Calculated properties

DFT-LDA gives HgPb3Se4 (P-43m) (remark: doubtful: the cell and its end members may not have kept one structure) a ΔE_mix vs. F-43m HgSe and F-43m PbSe of 31.92 meV/atom.